DFT results

Li2CdSiTe4 [I-42m], uniaxially strained by -2.25% along [001] | HSE | average transverse strain: 0.682 %
NiAs-type NbS, starting model isostructural with NiAs | PBEsol+DMFT | largest persistent d-electron local moment in the paramagnet: 0.139 μB | largest instantaneous d-shell moment m_inst: 1.692 μB | quasiparticle mass enhancement: 1.123